Calculated properties

amorphous gallium-zinc oxide (1:2 Ga:Zn), O atom (neighbours Zn at 1.91 Å (which has 4 O), Zn at 1.94 Å (4 O), Zn at 1.96 Å (4 O), Ga at 2.05 Å (4 O)), defect-free quenched configuration #7, spectral broadening 1 eV, measured ZnO peak used as the energy calibration standard by r2SCAN with half a core hole (remark: not checked against measurements; a learned potential made the glass) => O K-edge absorption cross section at the 1st of 3 peaks 1.14 Mb, O K-edge absorption cross section at the 2nd of 3 peaks 1.14 Mb, O K-edge absorption cross section at the 3rd of 3 peaks 0.53 Mb
amorphous In-Ga-Zn-O (In:Ga:Zn = 1:1:2), mean spectrum of 8 random O atoms, defect-free quenched configuration #6, spectral broadening 1 eV, measured ZnO peak used as the energy calibration standard by r2SCAN with half a core hole (remark: not checked against measurements; a learned potential made the glass) => O K-edge absorption cross section at the 1st of 2 peaks 1.01 Mb, O K-edge absorption cross section at the 2nd of 2 peaks 0.92 Mb
amorphous indium-zinc oxide (5:1 In:Zn), O atom (neighbours Zn at 1.98 Å (which has 4 O), In at 2.13 Å (4 O), In at 2.14 Å (6 O), In at 2.23 Å (6 O)), defect-free quenched configuration #4, spectral broadening 1 eV, measured ZnO peak used as the energy calibration standard by r2SCAN with a full core hole (remark: not checked against measurements; a learned potential made the glass) => peak photoabsorption cross section in the single-peaked O K-edge spectrum 1.12 Mb
amorphous InGaZnO4 quenched at 270 K/ps, O atom (neighbours Ga at 1.80 Å (which has 4 O), Ga at 1.94 Å (4 O), In at 2.11 Å (5 O)), quenched configuration 6, free of defects, after an energy-lowering rearrangement, broadening width 1 eV, measured ZnO peak used as the energy calibration standard by r2SCAN with a full core hole (remark: not checked against measurements; a learned potential made the glass) => O K-edge absorption cross section at the 1st of 3 peaks 1.06 Mb, O K-edge absorption cross section at the 2nd of 3 peaks 0.76 Mb, O K-edge absorption cross section at the 3rd of 3 peaks 0.43 Mb
amorphous In-Ga-Zn-O (In:Ga:Zn = 2:1:3), O atom (neighbours Zn at 2.00 Å (which has 4 O), In at 2.09 Å (5 O), In at 2.10 Å (5 O), Zn at 2.14 Å (5 O)), defect-free quenched configuration #7, spectral broadening 1 eV, measured ZnO peak used as the energy calibration standard by r2SCAN with a full core hole (remark: not checked against measurements; a learned potential made the glass) => O K-edge absorption cross section at the 1st of 3 peaks 0.87 Mb, O K-edge absorption cross section at the 2nd of 3 peaks 0.85 Mb, O K-edge absorption cross section at the 3rd of 3 peaks 0.55 Mb
amorphous gallium-zinc oxide (5:1 Ga:Zn), O atom (neighbours Ga at 1.84 Å (which has 4 O), Ga at 1.85 Å (4 O), Zn at 2.10 Å (4 O)), defect-free quenched configuration #2, spectral broadening 1 eV, measured ZnO peak used as the energy calibration standard by LAK with a full core hole on r2SCAN geometries (remark: not checked against measurements; a learned potential made the glass) => O K-edge absorption cross section at the 1st of 3 peaks 1.25 Mb, O K-edge absorption cross section at the 2nd of 3 peaks 0.88 Mb, O K-edge absorption cross section at the 3rd of 3 peaks 0.39 Mb
amorphous indium-gallium oxide (1:5 In:Ga), O atom (neighbours Ga at 1.85 Å (which has 4 O), Ga at 1.92 Å (5 O), Ga at 1.98 Å (5 O)), defect-free quenched configuration #1, spectral broadening 1 eV, measured ZnO peak used as the energy calibration standard by r2SCAN with a full core hole (remark: not checked against measurements; a learned potential made the glass) => O K-edge absorption cross section at the 1st of 3 peaks 1.17 Mb, O K-edge absorption cross section at the 2nd of 3 peaks 0.81 Mb, O K-edge absorption cross section at the 3rd of 3 peaks 0.64 Mb
amorphous In-Ga-Zn-O (In:Ga:Zn = 2:2:1), O atom (neighbours Ga at 1.87 Å (which has 4 O), Zn at 2.03 Å (4 O), In at 2.26 Å (6 O), In at 2.61 Å (6 O)), defect-free quenched configuration #8, spectral broadening 1 eV, measured ZnO peak used as the energy calibration standard by r2SCAN with a full core hole (remark: not checked against measurements; a learned potential made the glass) => O K-edge absorption cross section at the 1st of 2 peaks 1.15 Mb, O K-edge absorption cross section at the 2nd of 2 peaks 0.90 Mb
amorphous In-Ga-Zn-O (In:Ga:Zn = 5:1:3), O atom (neighbours Ga at 1.82 Å (which has 4 O), Zn at 1.99 Å (4 O), In at 2.10 Å (5 O); 2.57 Å from the defect) at an O vacancy (charge +2; the missing O was bonded to 2 In and 1 Ga; nearest metals In at 1.4 Å, In at 2.5 Å, Zn at 2.9 Å, Ga at 3.0 Å and Zn at 3.3 Å), 1 eV smearing, energy calibration from the experimental ZnO peak position by r2SCAN with a full core hole (remark: not checked against measurements; a learned potential made the glass; includes a lasting rearrangement of the glass) => O K-edge absorption cross section at the 1st of 4 peaks 1.01 Mb, O K-edge absorption cross section at the 2nd of 4 peaks 0.82 Mb, O K-edge absorption cross section at the 3rd of 4 peaks 0.55 Mb, σ_peak (O K-edge, peak 4 of 4) 0.48 Mb
amorphous indium-gallium oxide (1:2 In:Ga), O atom (neighbours Ga at 1.85 Å (which has 5 O), Ga at 1.91 Å (6 O), In at 2.07 Å (6 O)), defect-free quenched configuration #1, spectral broadening 1 eV, measured ZnO peak used as the energy calibration standard by r2SCAN with half a core hole (remark: not checked against measurements; a learned potential made the glass) => O K-edge absorption cross section at the 1st of 3 peaks 0.83 Mb, O K-edge absorption cross section at the 2nd of 3 peaks 1.04 Mb, O K-edge absorption cross section at the 3rd of 3 peaks 0.50 Mb
amorphous indium-zinc oxide (2:1 In:Zn), O atom (neighbours In at 2.06 Å (which has 6 O), In at 2.10 Å (5 O), In at 2.15 Å (6 O)), defect-free quenched configuration #1, spectral broadening 1 eV, measured ZnO peak used as the energy calibration standard by r2SCAN with a full core hole (remark: not checked against measurements; a learned potential made the glass) => O K-edge absorption cross section at the 1st of 3 peaks 1.00 Mb, O K-edge absorption cross section at the 2nd of 3 peaks 0.64 Mb, O K-edge absorption cross section at the 3rd of 3 peaks 0.66 Mb
amorphous In-Ga-Zn-O (In:Ga:Zn = 4:1:1), O atom (neighbours In at 2.03 Å (which has 4 O), Zn at 2.07 Å (5 O), In at 2.08 Å (5 O); 2.81 Å from the defect) at an O vacancy (charge 0; the missing O was bonded to 4 In; nearest metals In at 2.0 Å, In at 2.1 Å, In at 2.5 Å, In at 2.7 Å and Ga at 3.4 Å), 1 eV smearing, energy calibration from the experimental ZnO peak position by r2SCAN with a full core hole (remark: not checked against measurements; a learned potential made the glass) => O K-edge absorption cross section at the 1st of 2 peaks 0.87 Mb, O K-edge absorption cross section at the 2nd of 2 peaks 0.44 Mb